Calculated properties

r2SCAN+rVV10 gives BiSc4S2 (space group Cmcm, no. 63) a modulus of elasticity in shear of 46 GPa and an E-modulus of 117 GPa. r2SCAN+rVV10 gives the (11-2) surface of Ca2GaSnN (space group P21/m) a surface energy of 0.7 J/m². r2SCAN meta-GGA gives the (321) surface of Nb5Si3 (space group I4/mcm) a surface energy of 2.5 J/m². r2SCAN meta-GGA predicts that the (211) CoThC2 surface (space group Amm2, no. 38) (non-spin-polarized) has a surface energy of 1.9 J/m². r2SCAN+rVV10 gives the (110) surface of K4ThO4 (space group P-421c) a semilocal ionization energy of 3.09 eV and a semilocal EA of 0.40 eV. r2SCAN meta-GGA predicts that GaIr3Tb2 (space group R-3m, no. 166) has a modulus of elasticity in shear of 67 GPa and an E-modulus of 180 GPa. r2SCAN meta-GGA gives the (151) surface of Y2InGe2 (space group Cmmm) a WF of 3.5 eV. r2SCAN+U gives Mn5Li2Si5O16 (space group P1, no. 1) (remark: the magnetic order is undecided) a largest atomic magnetic moment of 4.09 μB, a μ_0M_s of 0.16 T and a magnetic energy difference ΔE = E_other − EFM (lowest-energy other order) of -41 meV per magnetic atom. the study of a defect (r2SCAN, against HSE06's band edges) gives the Cu interstitial in Nb8SrO14 (space group Pbam, no. 55) a mid-gap defect formation energy in the most favourable chemical-potential limit of 2.11 eV and a midgap interstitial formation energy E_form relative to the elemental phase of 2.11 eV. DD-r2SCANH with spin-orbit coupling predicts that Zn2SnO4 (space group P4122) has a calculated E_gap of 4.4 eV. r2SCAN meta-GGA gives the (100) surface of CaSnSiO5 (space group C2/c) a semilocal EA of 2.92 eV and a semilocal ionization energy of 7.17 eV. r2SCAN+rVV10 predicts that CeMgGa3 (space group I-4m2) (remark: the magnetic order is undecided) has a largest atomic magnetic moment of 0.98 μB, a μ_0M_s of 0.00 T, a magnitude of the spin polarization at the Fermi level of 0.00 % and a magnetic energy difference ΔE = E_other − EFM (lowest-energy other order) of -2 meV per magnetic atom. RPBE predicts that the (0001) surface of V2GaC (space group P63/mmc) (remark: on the V side of (0001), nearest to V) has a dissociation barrier of adsorbed N2 (RPBE) of 0.90 eV, an activation barrier Ea for dissociating gaseous N2 on the surface, calculated with the RPBE functional of 0.04 eV, a final-state energy EFS for N2 dissociation (adjacent fragments, RPBE) of -3.26 eV and a transition-state energy ETS for dissociative adsorption of N2 with the RPBE functional of -0.507 eV. G0W0 with the Wannier-Mott model (from r2SCAN) predicts that In2GeTe (space group I-42d, no. 122) (remark: with the binding by the Wannier-Mott model) has a calculated optical bandgap at the G0W0/BSE level of 0.44 eV and a lowest G₀W₀-BSE excitation energy at Q = 0 of 0.44 eV. r2SCAN meta-GGA gives Ga11Si36BC36N12 (space group Cm) a crystal density of 3.97 g/cm^3, an energy relative to the most stable decomposition products of 65 meV per atom and a cohesion energy of 5.98 eV/atom. r2SCAN+rVV10 predicts that RhScGe (space group Pnma, no. 62) has a volume of 16 Å³/atom. r2SCAN, against HSE06's band edges predicts that the Sb interstitial in β-NbBiO4 has a donor transition level below the conduction band minimum of 0.79 eV, an acceptor level above the VBM of 3.06 eV and a deepest defect transition level, from the nearer of the VBM and CBM of 1.82 eV. r2SCAN+rVV10 predicts that Ga2Ca2Se2S3 (space group P-3m1, no. 164) has a modulus of elasticity in shear of 21 GPa and an E-modulus of 54 GPa. r2SCAN meta-GGA gives Sc2Ni15Cu2 (space group R-3m) a largest atomic magnetic moment of 0.54 μB, a μ_0M_s of 0.35 T, a magnitude of the spin polarization at the Fermi level of 67 % and a magnetic energy difference ΔE = E_other − EFM (lowest-energy other order) of 27 meV per magnetic atom. RPBE predicts that the (100) surface of Mn11Ge8 (space group Pnma) has a DFT-RPBE adsorption energy E_ads of H of -0.65 eV, a DFT-RPBE adsorption energy E_ads of S of -1.66 eV and a RPBE adsorption energy difference E_ads(H) − E_ads(S) of 1.01 eV. HSE06 hybrid DFT predicts that TiBa2O4 (space group P21/c, no. 14) has a calculated direct gap Eg^dir of 5.87 eV. r2SCAN meta-GGA predicts that a neutral Ir vacancy in AgIr3La6 (space group P21/m, no. 11) has a M_tot(with vacancy) − M_tot(pristine) of 0.00 μB. r2SCAN meta-GGA predicts that the (1-12) Zn8Hg7MgS16 surface (space group P1, no. 1) has a surface energy of 0.4 J/m². G0W0@r2SCAN predicts that Lu2Te3 (space group Fddd, no. 70) (start: r²SCAN, carriers: electrons) has a minimum eigenvalue of the G0W0 electron effective mass tensor of 0.31 m_0, a G0W0 electron effective mass along the heaviest direction of 0.33 m_0, an assured conduction-band density of states effective mass in the G0W0 approximation of 0.45 m_0, a G₀W₀ conduction-band complexity factor of 4.6 and an assured electron Fermi-surface complexity factor Nv*K* at the G₀W₀ level of 1.8. r2SCAN+U gives VIn2O5 (space group Pna21, no. 33) a modulus of elasticity in shear of 82 GPa and an E-modulus of 213 GPa. the study of adsorption in HSE06+D4 (starting from r2SCAN's structures) gives the (130) Zr3SiN surface (space group Cmcm, no. 63) an E_ads(H) from HSE06+D4 of -1.66 eV, an energy of adsorption of OH from the D4-corrected HSE06 hybrid functional of -2.70 eV and a HSE06-D4 adsorption energy of H relative to that of OH of 1.03 eV. r2SCAN meta-GGA gives monoclinic AlNbO4 (space group C2/m) a modulus of elasticity in shear of 67 GPa and an E-modulus of 178 GPa. r2SCAN+rVV10 gives the (0001) rhombohedral Al4C3 surface (atoms: as cut) a semilocal ionization energy of 3.65 eV and a semilocal EA of 1.97 eV. HSEsol predicts that BaCuSe2 (space group P4/nmm) has a formation energy of -1.3 eV/atom. r2SCAN meta-GGA gives the H interstitial in SnPd7Sb2 (space group I4/mmm, no. 139) an interstitial hydrogen binding energy of -0.49 eV, a volume change on inserting one H atom of 1.6 Å3 and a net cell magnetic moment change ΔM for one added H atom of 0.00 μB. r2SCAN+rVV10 predicts that Cs2Ni(NO3)4 (space group P-1) has a crystal density of 3.34 g/cm^3, an energy relative to the most stable decomposition products of -4 meV per atom and a cohesion energy of 4.01 eV/atom. r2SCAN meta-GGA gives the (100) surface of PbSi7N10 (space group Pc) (remark: may be polar) a surface energy of 2.1 J/m².